DFT results

When the gas-phase dissociation 1-C4F8⁺ → CF2CFCF2⁺ + CF3 (parent molecule: octafluoro-1-butene) is calculated with ωB97M-V//ωB97X-D3(BJ) (remark: not checked against measurements), the energy of dissociation at 0 K is 1.25 eV.
When gas-phase cleavage of MoBr<sub>2</sub>(CO)<sub>2</sub>⁺ into MoBr<sub>2</sub>(CO) and CO with charge retention on CO is calculated with ωB97M-V//ωB97X-D3(BJ) (remark: not checked against measurements), the energy of dissociation at 0 K is 7.51 eV.